Computed values

Formula, Symmetry, Case, Theory, Result
TaCuRb2Se4(010), Fddd, 6.9 Å slab, HISS, calculated direct band gap 3.290 eV
γ-TeO2, P212121, "P substituting for O (next to 1 Te), 12.5% P", DD-RSH-CAM, calculated energy gap between occupied and unoccupied states 2.058 eV; net spin magnetisation per cell 1 μ_B; maximum local spin moment 0.562 μ_B